Simulation summary

crystal & symmetry & system & method & remark & result & experiment \\
\hline
Bi3Tm2Tl5Te10 & #12 & - & DD-RSH-CAM & 4f levels left out & calculated band gap 1.17 eV & - \\
In4SbP3 & #115 & gap: HSE06, wavelength: 589, thickness: 500 & r2SCAN with independent particles and HSE06's gap, where absorption reaches 1 per μm & - & photon energy at which the absorption coefficient reaches 1 μm⁻¹ 0.62 eV & - \\
Sn3Ge2Sb2Te8 & #164 & - & r2SCAN+rVV10 & - & calculated band gap 0.31 eV & - \\
LiCu2PS4 & I-42m & - & HSE & - & calculated lowest direct bandgap 2.97 eV; D_calc 3.35 g/cm3; E_hull (compound itself excluded from the hull) -10 meV per atom & - \\
rock-salt CsH & Fm-3m & - & r²SCAN & - & magnetic moment 0.00 Bohr magnetons per atom & - \\
Cu3O4 & #14 & - & GGA-PBE & - & largest atom-resolved magnetic moment 0.14 μB; μ_0M_s 0.11 T; modulus of the electron spin polarization P(E_F) 26 %; E(lowest non-FM order) − E(FM) 4.6 meV per magnetic atom & - \\
ZrOTe & #166 & - & r2SCAN+rVV10 & - & D_calc 6.40 g/cm3; E_hull (compound itself excluded from the hull) 125 meV per atom; cohesive energy per atom 6.08 eV/atom & - \\
Co2Mn3O8 & P63mc & - & r2SCAN+U & - & calculated lowest direct bandgap 1.38 eV & - \\
Ni2AgO4 & #10 & - & r²SCAN & the magnetic order is undecided & largest atom-resolved magnetic moment 0.87 μB; μ_0M_s 0.14 T; modulus of the electron spin polarization P(E_F) 45 %; E(lowest non-FM order) − E(FM) 3 meV per magnetic atom & - \\
bismuth oxysulfide & #38 & - & HSE & - & calculated lowest direct bandgap 2.59 eV & - \\
PdSi2 & Fm-3m & - & r²SCAN & - & ΔE_f -0.14 eV/atom & - \\
MnCu2CaO6 & #12 & - & r2SCAN+U & - & D_calc 4.46 g/cm3; E_hull (compound itself excluded from the hull) 50 meV per atom & - \\
Na2PdO3 & C2/m & - & r2SCAN+rVV10 & - & magnetic moment 0.00 Bohr magnetons per atom & - \\
rock-salt germanium selenide & #225 & - & HSE & - & calculated band gap 0.15 eV & GeSe (orthorhombic, Pnma): band gap = 1.16 eV \\
SnCaN2 & #141 & - & r²SCAN & - & mean atomic volume 13.3 Å3/atom & - \\
AuTbAs2 & #64 & - & r²SCAN & - & ΔE_f -0.85 eV/atom & - \\